Computed values

rev-vdW-DF2 run on Ru(10-11) with subsurface interstitial S, 1.5 × 10¹⁴ S atoms/cm², most stable position in the 2.15–4.3 Å depth range (remark: a host atom moved far off its site) finished: lowest of the three vibrational frequencies of S (host atoms fixed) = 269 cm⁻¹, frequency ν of the second stiffest of the three localized S modes with the host held fixed = 293 cm⁻¹, highest of the three vibrational frequencies of S (host atoms fixed) = 451 cm⁻¹
HISS run on N on C's site near the interface of SiO2 on the polar faces of 4H-SiC, 3.9 Å into the 4H-SiC from interface 1, the Si face, (0001), of 4H-SiC against SiO2 (remark: one site in one model; one charge is only metastable; the same calculation in HSE06 missed its lab check) finished: Et − Ev (+1/0), 4H-SiC = 3.73 eV
HISS run on monoclinic HfO2 in P21/c, interstitial Ni, net spin 0 μB at charge 0 and 1 μB at charge -1 (remark: a lower electronic state was found; one charge is never the lowest (negative U); such values missed their lab check) finished: lattice relaxation energy in charge state 0, starting from the relaxed structure of charge state -1 = 1.30 eV, HR factor, q = 0, starting at the q = -1 geometry = 32, ħΩ (charge 0, 0/-1 configuration coordinate) = 35 meV, ħΩ (charge -1, 0/-1 configuration coordinate) = 32 meV
DD-PBE0 on HSE06 geometries run on HfZrO4 in Pc, Al on Hf's site next to Al on Hf's site, polar orthorhombic phase, Hf and Zr in alternate (001) planes, charge -1, spin 1/2, about C1 symmetry, nucleus: Zr with 7 O at 2.05 to 2.35 Å, 3.52 Å from the atom with the most spin (remark: this charge is never the stable one) finished: ⁹¹Zr nuclear quadrupole coupling constant (NQCC) = -27.3 MHz, Voronoi atomic spin population ρ = -0.001 electrons
HSE06 run on elemental silicon, pair made of substitutional Au and vanadium at an interstitial site, q = 0, S = 1, approx. C3v finished: N↑ − N↓ summed over all Au atoms = -0.14 electrons, N↑ − N↓ summed over all Si atoms = -0.20 electrons, N↑ − N↓ summed over all V atoms = 2.33 electrons
rev-vdW-DF2 run on the reaction Al(CH3)2(Cp)* → Al(CH3)2* + (Cp)* on Al/Ru-terminated RuAl(110) (remark: this method missed its lab check; an adsorbate's ring lies on the surface, and has nearly left its metal; further bonds break past the saddle) finished: barrier height from the adsorbed reactant to the transition state = 0.43 eV
rev-vdW-DF2 run on solid Hg(S2CNMe2)2, molecular crystal, space group C2/c, Z = 2 in the primitive cell (remark: this method missed its lab check on differences between like compounds) finished: zero-point energy contribution to the sublimation enthalpy = -3.7 kJ/mol
r2SCAN+rVV10//rev-vdW-DF2 run on CH3NCH2 adsorbed on Si-terminated Mo3Si(110) precovered with 11.8 O per nm², 1.35 nm² cell (remark: the same calculation in rev-vdW-DF2 missed its lab check on clean surfaces; the surface itself rearranges; the layer rearranges into a higher form than its reference, and a lower one may exist; the layer has a lower arrangement that the search missed) finished: adsorption energy (negative values indicate binding) = -2.65 eV
r²SCAN run on Cu in Fm-3m, Co-S pair (Co on Cu's site and S on Cu's site), 108-site supercell, 4.39 Å apart, on lattice sites 4.37 Å apart, sharing 2 host neighbours finished: minimum S-Cu distance = 2.56 Å, S off-site displacement = 0.01 Å
HSE06 run on ZrSiO4 in I41/amd, F on O's site next to a vacancy of Zr, charge 0, spin 1/2, about C1 symmetry, nucleus: O with 1 Si at 1.61 Å and 2 Zr at 2.15 to 2.28 Å, 2.72 Å from the atom with the most spin (remark: this charge is never the stable one) finished: isotropic part of the ¹⁷O hyperfine tensor = -1.78 MHz, ¹⁷O dipolar hyperfine coupling T (A∥ = a_iso + 2T) = -4.82 MHz, Voronoi atomic spin population ρ = 0.024 electrons, net p-electron spin within the atom's projector augmented-wave sphere = 0.023 electrons
r2SCAN+rVV10//rev-vdW-DF2 run on dissociation of adsorbed Rh(C2H4)2 into adsorbed Rh(C2H4) and C2H4 on mixed Al/Rh-terminated RhAl(110) precovered with 11.9 aluminum atoms per nm², A = 1.01 nm² (remark: the same calculation in rev-vdW-DF2 missed its lab check on clean surfaces' barriers) finished: barrier height from the adsorbed reactant to the transition state = 0.03 eV, reverse activation energy relative to the separately adsorbed products = 1.32 eV
BEEF-vdW on rev-vdW-DF2 geometries run on bare tetragonal SrTiO3(001), SrO-ended, ordered monolayer of the sulfonic acid C8H18O3S (R-SO3H → RSO3* + H*, R = octyl, H* on a surface anion), surface density 2.2 molecules per nm², 2 in each cell (remark: not checked against measurements) finished: monolayer formation energy per molecule from the uncoated substrate and the vapor (negative values favorable) = -3.35 eV
ωB97X-D3(BJ) run on protolytic elimination of HCl from Sn(NH2)2Cl2 + NH3 to form Sn(NH2)3Cl in the gas phase finished: length of the newly formed Sn–N bond in the first product = 2.00 Å, BO_Mayer(Sn–N) of the new bond in product 1 = 1.05, q_Sn (Hirshfeld, product 1) = 0.67 e, distance between the newly bonded H and Cl atoms in the second product = 1.28 Å, Mayer bond order (MBO) of the newly formed H–Cl bond in the second product = 0.99
HSE06 (partly with r2SCAN force constants) + T-matrix and Boltzmann transport run on diamond (carbon), substitutional Bi (Bi_C), neutral charge state with 1 unpaired electron (remark: the same calculation in r2SCAN missed its lab check; leaves out scattering by the defect's spin or reorientation; rough, as it's largely extrapolated to long waves; from a small supercell, whose images affect the defect strongly) finished: phonon heat conductivity for 1 × 10²¹ defects per cubic centimeter at room temperature = 68.4 W m⁻¹ K⁻¹
rev-vdW-DF2 run on atomic N on the Si/Ti-terminated C54-TiSi2(131) surface, axes a < b < c, the most weakly bound atom of an adsorbed layer of 9.5 N atoms/nm² (7 per cell), with the others left on the surface, most stable site (remark: the layer reconstructs the surface, and other reconstructions may be lower) finished: lowest of the three vibrational frequencies of N (host atoms fixed) = 336 cm⁻¹, frequency ν of the second stiffest of the three localized N modes with the host held fixed = 503 cm⁻¹, highest of the three vibrational frequencies of N (host atoms fixed) = 796 cm⁻¹
r²SCAN run on wurtzite GaN doped with 25% Cr on the cation sites, fully relaxed Ga36Cr12N48 supercell, one special quasi-random structure (remark: not checked against measurements) finished: lattice constant a = 3.199 Å, c-axis length = 5.167 Å
LAK on r2SCAN geometries run on amorphous multicomponent oxide with In, Ga and Zn cations in a mole ratio of 2:1:3, In atom (bonded to 6 O; 3.65 Å from the defect) at an O vacancy holding one H (charge +1; as H on metal; the missing O was bonded to 4 In; nearest metals In at 2.1 Å, In at 2.2 Å, In at 2.4 Å, In at 2.7 Å and Zn at 3.0 Å) (remark: such values missed their lab check, which had only other elements; a learned potential made the glass) finished: C_Q(¹¹⁵In) = 231 MHz
ωB97M-V/C-PCM//B3LYP-D4 run on wet-etch step in which aqueous F⁻ together with NH4⁺ breaks the Si-N bond of Si(CH3)(OH)2-NHSiH3 (cluster model for SiCN), 1 M pre-complexed etchant, +3 explicit H2O, associative route (remark: this method missed its lab check; the change with temperature is unreliable; ωB97M-V's Si-N barriers are far below those from measured etch rates) finished: decadic logarithm of the Eyring–Polanyi rate per bond in s⁻¹ at 80 °C with the pre-formed etchant complex at 1 mol dm⁻³ = 1.8
r2SCAN+rVV10 run on 5-coordinated surface site of ScF3 (100), ligand transfer F* + TiCl4 → Cl* + TiFCl3, which hands Cl to a top Sc atom (originally bonded to 5 F; already with 2 Cl in place of as many F), cell area 1.62 nm² (remark: not checked against measurements) finished: E_ads before reaction (negative = bound) = -1.25 eV
r²SCAN run on wurtzite GaN in P63mc, Al on Ga's site next to Ge on Ga's site, charge +1, atom: N with 1 Ge at 1.89 Å, 1 Al at 1.94 Å and 2 Ga at 2.00 Å, 1.9 Å from the defect finished: ground-state Bader charge of N = -1.78 e, change in N Bader charge relative to the perfect crystal = -0.17 e
LAK on r2SCAN geometries run on amorphous In-Ga-O with In:Ga = 1:2, O atom (bonded to 2 In and 2 Ga; 2.29 Å from the defect) at an O vacancy holding one H (charge -1; as H on metal; the missing O was bonded to 1 In and 3 Ga; nearest metals Ga at 1.7 Å, Ga at 1.9 Å, Ga at 2.2 Å, In at 2.5 Å and Ga at 3.4 Å) (remark: such values missed their lab check; a learned potential made the glass; it may ionize in a larger cell; metals trap two of the electrons, and in HSE06 such forms are almost never as stable as charge +1) finished: C_Q (e²qQ/h) of ¹⁷O = 2.25 MHz
r2SCAN+rVV10 run on Ba-doped polar orthorhombic ZrO2 (Pca2₁) with Ba on 6.25% of cation sites and charge-compensating vacancies on 3.12% of O sites, epitaxial constraint: polar phase (111), biaxial strain +2%, orientation of lowest energy for this phase, 1 SQS, Zr30Ba2O62 (remark: the best-oriented polar phase is strongly distorted) finished: Q_Bader(Ba), mean = 1.55 e, Q_Bader(Zr), mean = 2.68 e, Q_Bader(O), mean = -1.35 e
r2SCAN molecular dynamics run on O-modified W(110) (3.5 O nm⁻² added to the bare surface), recoil ejection of W from the surface, kick along the outward normal to W, 10 W-W and 1 W-O bonds to the surface, 1.15 Å below the highest atom, 0.85 nm² cell at 0 K (remark: this method missed its lab check on differences between elements' cohesive energies; the free atom's calculated spin isn't the real one's; it probably has to squeeze past another atom; from the kinematics of one elastic head-on hit from behind, so not a sputtering threshold) finished: lowest helium ion kinetic energy that can impart the threshold recoil = 140 eV, lowest neon ion kinetic energy that can impart the threshold recoil = 32.8 eV, lowest argon ion kinetic energy that can impart the threshold recoil = 19.9 eV, lowest krypton ion kinetic energy that can impart the threshold recoil = 13.6 eV, lowest xenon ion kinetic energy that can impart the threshold recoil = 12.0 eV, minimum electron kinetic energy needed to reach the recoil threshold = 613 keV
HSE06 run on zinc-blende GaAs in F-43m, Cr on Ga's site, charge 0, spin 3/2, about C3v symmetry, nucleus: Ga with 4 As at 2.44 to 2.45 Å, 4.1 Å from the atom with the most spin, mean of 3 alike finished: Voronoi atomic spin population ρ = 0.016 electrons, site-projected net spin of s character (PAW sphere) = 0.008 electrons, net p-electron spin within the atom's projector augmented-wave sphere = 0.012 electrons, integrated d spin density inside the atomic PAW sphere = -0.001 electrons
ωB97M-V/C-PCM//B3LYP-D4 run on H3O⁺-assisted cleavage of the Zr–N bond in ZrF3-NH2 (a model cluster for the oxidized zirconium nitride surface) by HF in water, 3 extra explicit H2O, [preassociated etchant] = 1 M, via initial coordination of the entering group to the metal (remark: this method missed its lab check; the metal has fewer neighbors than in many solids, so may react far more easily than its film; the metal may hold too few waters; ωB97M-V's barriers on metals are below measured ones) finished: effective activation Gibbs energy at 25 °C (maximum rise above the lowest preceding minimum, reactants included) = 67.5 kJ/mol, decadic logarithm of the Eyring–Polanyi rate per bond in s⁻¹ at 25 °C with the pre-formed etchant complex at 1 mol dm⁻³ = 1.0
LAK with a full core hole on r2SCAN geometries run on amorphous In-Ga-Zn oxide (In:Ga:Zn = 2:1:2), O atom (neighbours Ga at 1.86 Å (which has 5 O), Zn at 1.89 Å (5 O), Zn at 1.90 Å (4 O); 3.94 Å from the defect) at an O vacancy (charge +2; the missing O was bonded to 3 In and 1 Zn; nearest metals Zn at 2.0 Å, In at 2.2 Å, In at 2.6 Å, Zn at 2.8 Å and In at 3.2 Å) (remark: such values missed their lab check; a learned potential made the glass) finished: oxygen K-edge absorption threshold shift ΔE relative to the same atom in the absence of the defect = 0.37 eV, O K-edge absorption centroid shift relative to the same atom without the defect = 0.47 eV
r2SCAN on HSE06 geometries run on aluminium nitride, Mn-for-Al substitution (Mn_Al), charge +1, spin 3/2, about Cs symmetry, nucleus: Al with 4 N at 1.87 to 1.95 Å, 3.08 Å from the atom with the most spin finished: aluminum-27 nuclear quadrupole coupling eQV_zz/h = 7.22 MHz, Voronoi atomic spin population ρ = 0.005 electrons
HISS run on interstitial O near the orthorhombic Hf0.5Zr0.5O2(100)/amorphous SiO2 interface, a-SiO2, 1.2 Å from interface 1, bonding 1 O + 1 Si (charge +2) / 1 Hf + 1 Si (charge -2) (remark: one site in one model; a metastable level in HSE06; the same calculation in HSE06 missed its lab check) finished: Et − EV (0/-1, o-Hf0.5Zr0.5O2) = 3.27 eV
HSE06 run on cassiterite (stannic oxide), Pd-for-Sn substitution (Pd_Sn), charge +1, spin 1/2, about C2v symmetry, nucleus: Sn with 6 O at 2.06 to 2.13 Å, 4.84 Å from the atom with the most spin finished: Voronoi atomic spin population ρ = 0.000 electrons
harmonic transition-state theory on optB88-vdW//rev-vdW-DF2 run on the reaction BBr3* → BBr2* + Br* on Mo(111) (remark: the same calculation in rev-vdW-DF2 missed its lab check on barriers) finished: log10 of the reverse reaction rate per site in s⁻¹ at unit coverages and 300 °C = 5.5
r²SCAN run on amorphous multicomponent oxide with In, Ga and Zn cations in a mole ratio of 1:4:1, O atom (bonded to 2 In, 1 Ga and 1 Zn; 2.84 Å from the defect) at an O vacancy (charge 0; the missing O was bonded to 3 In and 1 Ga; nearest metals Ga at 1.6 Å, In at 1.8 Å, In at 2.6 Å, In at 2.7 Å and Ga at 3.2 Å) (remark: not checked against measurements; a learned potential made the glass; with the core hole its sign may differ) finished: initial-state ΔBE(O 1s) vs. the O mean in the defect-free film = 0.44 eV, initial-state O 1s core-level shift (CLS) from the same atom's binding energy in the pristine structure = 0.22 eV
r²SCAN run on an extra Co atom in amorphous ZnSnO3, charge +2, mean over cells (remark: not checked against measurements; a learned potential made the glass; charge or spin leaves the guest in some cells) finished: migration energy barrier to a distance of 10 Å, referenced to the lowest site = 1.99 eV